crystal  space group  case  functional  remark  result
Cu2InAlSe4  I-42m  (100)-oriented surface, 14.2 Å thin film  r2SCAN  -  ionisation energy 4.8 eV
CaCu11Si  P-1  -  HISS  -  density of states within about 0.4 eV of the Fermi energy 0.219 states/eV per atom
La2NiPtO6  C2/m  Cu substituting for Ni, 1 in 4  r2SCAN  not the ground state  total magnetic moment per cell 7 μ_B; largest local magnetic moment (spin contribution) 1.618 μ_B
Zr2TiC  P-6m2  phosphorus atom occupying a carbon lattice site, sublattice concentration 1/8  r2SCAN  -  substitutional energy 0.2 eV
Li8SO3  Pm-3m  -  AM05  -  volume 10 Å^3/atom
Rb5AgAs2  R-3m  tin atom occupying an arsenic lattice site, sublattice concentration 1/8  LDA  -  total magnetic moment per cell 0.993 μ_B; largest local magnetic moment (spin contribution) 0.532 μ_B
Sr2ZnAl3  Cm  (010) surface, 4.7 Å film  HSE06  -  calculated electronic band gap 0.0 eV
lanthanum aluminum germanide  -  thin film exposing the (110) face, with a thickness of about 8 Å  PBEsol  -  density of states within about 0.2 eV of the Fermi energy 0.500 states/eV per atom
MgLa2SiO6  R-3  -  HSE06  -  calculated maximum bandgap in the neighbourhood of the Fermi energy 5.560 eV; calculated highest occupied to lowest unoccupied eigenvalue gap 5.560 eV
SrS2  C2/c  -  MACE-MPA-0 (machine-learned potential)  -  formation energy -1.4 eV atom⁻¹
BaGe7P12  R-3  -  PBEsol  -  bulk elastic modulus 46 GPa
Ca2CdSbBi  Cmc2_1  -  HISS  -  calculated min. direct gap 0.773 eV; directionally averaged hole effective mass (harmonic mean) 0.146 mₑ
YPd2Si2  I4/mmm  Pt substituting for Pd, 5.56% Pt  HSE06  -  density of states within about 0.4 eV of the Fermi energy 0.378 states/eV per atom
InSbSe  Pm  freestanding sheet, 1 ML  HISS  -  average electron effective mass 0.22 mₑ
Ga2SnTe  I-42d  (110)-oriented surface, 6.5 Å thin film  r2SCAN  -  EA 4.5 eV
barium vanadium sulfide  -  thin film exposing the (110) face, with a thickness of about 11 Å  PBEsol  -  lattice parameter a 5.494 Å; unit-cell parameter b 6.620 Å; avg. NN distance rNN 2.424 Å; thickness t measured between outermost atomic centres 9.640 Å